Simulation summary

orthorhombic ordered CdSe0.5Te0.5 (Pmn21) (+4.5% shear strain between [001] and [100]) was studied in PBEsol, where its calculated bandgap energy equals 0.30 eV.